DFT results

1. beta-Ga2O3 (space group C2/m), Be substitutional on Ga (Be_Ga), tetrahedral Ga position, defect charge +1, defect conc. 1E20/cm³, carrier–phonon scattering omitted: r²SCAN + T-matrix and Boltzmann transport (remark: this method missed its lab check on dopants that give free carriers; the defect's scattering is probably a little low) average rate of phonon scattering by defects at 1.5 THz from bond-stiffness changes alone 8.9 ns⁻¹, average rate of phonon scattering by defects at 2 THz from bond-stiffness changes alone 51 ns⁻¹, average rate of phonon scattering by defects at 3 THz from bond-stiffness changes alone 77 ns⁻¹, average rate of phonon scattering by defects at 4 THz from bond-stiffness changes alone 87 ns⁻¹, average rate of phonon scattering by defects at 6 THz from bond-stiffness changes alone 100 ns⁻¹
2. rhombohedral ZnInGaO4 (space group R3m), Mg substitutional on Zn (Mg_Zn), ordered cell, neutral defect density 1e20 cm⁻³: HSE06 (partly with r²SCAN force constants) + T-matrix and Boltzmann transport (remark: the same calculation in r2SCAN missed its lab check; the real, disordered material conducts heat much less well) average rate of phonon scattering by defects at 1 THz from bond-stiffness changes alone 0.0054 ns⁻¹, average rate of phonon scattering by defects at 1.5 THz from bond-stiffness changes alone 0.046 ns⁻¹
3. 4H-SiC (space group P63mc), interstitial Cl, 4H polytype, charge +1, no free-carrier scattering, 1e20 defects/cm³: r²SCAN + T-matrix and Boltzmann transport (remark: this method missed its lab check on dopants that give free carriers; the defect's scattering is probably a little low) average rate of phonon scattering by defects at 2 THz from bond-stiffness changes alone 0.060 ns⁻¹, average rate of phonon scattering by defects at 3 THz from bond-stiffness changes alone 0.34 ns⁻¹, average rate of phonon scattering by defects at 4 THz from bond-stiffness changes alone 1.3 ns⁻¹, average rate of phonon scattering by defects at 6 THz from bond-stiffness changes alone 11 ns⁻¹, average rate of phonon scattering by defects at 8 THz from bond-stiffness changes alone 96 ns⁻¹, average rate of phonon scattering by defects at 12 THz from bond-stiffness changes alone 96 ns⁻¹